At the PBEsol level, HfMoTe₄ (hafnium molybdenum telluride) (P6̄m2) shows a density of states within about 0.2 eV of the Fermi level of 0.304 states/eV per atom.

At the PBE level, PdZnP₄ (palladium zinc phosphide) (Pc) (-3% [001] uniaxial strain) (remark: doubtful: the gap is so narrow that the bands may be inverted) shows a hole mass (harmonic mean over directions) of 0.518 m_e.